DFT results

r2SCAN+rVV10 predicts that Hf2GeTe2 (R-3m) has a net magnetic moment μ of 0.00 μB per atom. r2SCAN+rVV10 predicts that Ti₂Ga₄Te (P4/nmm, #129) has a net magnetic moment μ of 0.00 μB per atom. r²SCAN gives XeIBr (P2₁/c, #14) a net magnetic moment μ of 0.00 μB per atom. r²SCAN predicts that antiperovskite Sr₃PbO (Pm3̄m, #221) has a net magnetic moment μ of 0.00 μB per atom. r²SCAN predicts that BaPdHfS₃ (Ama2, #40) has a net magnetic moment μ of 0.00 μB per atom. r2SCAN+rVV10 predicts that RbNbO3 (R3m) has a net magnetic moment μ of 0.00 μB per atom. r²SCAN gives Na2ZnGeS4 (I-4) a net magnetic moment μ of 0.00 μB per atom. r2SCAN+rVV10 gives Cs₂CrSnBr₆ (P4/mmm, #123) a net magnetic moment μ of 0.00 μB per atom. r²SCAN gives Cs₃OF (R3̄, #148) a net magnetic moment μ of 0.00 μB per atom. r2SCAN+rVV10 gives NaNb₂S₄ (Pmm2, #25) a net magnetic moment μ of 0.00 μB per atom. r2SCAN+rVV10 gives CaAuP (P6₃/mmc, #194) a net magnetic moment μ of 0.00 μB per atom. GGA-PBEsol predicts that Hg(IO₃)₂ (P3, #143) has a net magnetic moment μ of 0.00 μB per atom. GGA-PBEsol predicts that CsAu₄P₄ (I4̄m2, #119) has a net magnetic moment μ of 0.00 μB per atom. r²SCAN predicts that Th₂FeSi₃ (P6/mmm, #191) has a net magnetic moment μ of 0.00 μB per atom. r²SCAN predicts that BaIn₂Te₄ (Cccm, #66) has a net magnetic moment μ of 0.00 μB per atom. r²SCAN predicts that PbLaAlS4 (P21) has a net magnetic moment μ of 0.00 μB per atom.